Computed values

Au (111)/K2O (111) interface by r²SCAN+rVV10 with HSE06 band edges (remark: this method failed a lab check: a barrier's change between two metals on one substrate) → n-type SBH 2.57 eV, p-type SBH 0.644 eV
Fe3Al2Si4 (001)/GaS (0001) interface by r²SCAN+rVV10 with HSE06 band edges (remark: this method failed a lab check: a barrier's change between two metals on one substrate) → n-type SBH 0.443 eV, p-type SBH 1.83 eV
Hf5Si3 on SiGe(110) by r²SCAN with HSE06 band edges → n-type SBH 0.410 eV, p-type SBH 0.624 eV
TiW (111) [bcc (111)]/SrAgP (0001) interface by r²SCAN+rVV10 with HSE06 band edges (remark: this method failed a lab check: a barrier's change between two metals on one substrate) → n-type SBH 0.905 eV, p-type SBH 0.0379 eV
PtSe2 (0001)/Ca4As2O (001) interface by r²SCAN+rVV10 with HSE06 band edges (remark: this method failed a lab check: a barrier's change between two metals on one substrate) → n-type SBH 1.47 eV, p-type SBH 0.393 eV
Cu(001) on ZnWO4(010) (wolframite structure) by r²SCAN+rVV10 with HSE06 band edges → n-type SBH 0.564 eV
ScPt3 (100)/CoAl2O4 (100) interface by r²SCAN+rVV10 with HSE06 band edges (remark: this method failed a lab check: a barrier's change between two metals on one substrate) → n-type SBH 3.05 eV, p-type SBH 2.04 eV
Ag on ZnSe(110) by r²SCAN with HSE06 band edges (remark: this method failed a lab check: a barrier's change between two contacts on one III–V crystal; this method failed a lab check: a barrier's change between two nitrides or other such compounds on Si or Ge) → n-type SBH 1.09 eV, p-type SBH 1.20 eV; vs observed: Ag on ZnSe: Schottky barrier for electrons 1.21 eV (300 K)
NbRu (101)/PbClF (001) interface by r²SCAN+rVV10 with HSE06 band edges (remark: this method failed a lab check: a barrier's change between two metals on one substrate) → n-type SBH 1.37 eV, p-type SBH 2.92 eV
monolayer MoTe2/TaN (100) by r²SCAN+rVV10 with HSE06 band edges (remark: this method failed a lab check: a barrier's change between two contacts, against spectra) → n-type SBH 0.463 eV, p-type SBH 0.913 eV
Ir(111) on LaAlO3(10−10) (rhombohedral perovskite structure) by r²SCAN+rVV10 with HSE06 band edges → n-type SBH 2.55 eV
YSb (100)/cubic GeTe (100) interface by r²SCAN+rVV10 with HSE06 band edges (remark: this method failed a lab check: a barrier's change between two metals on one substrate) → n-type SBH 0.391 eV, p-type SBH -0.109 eV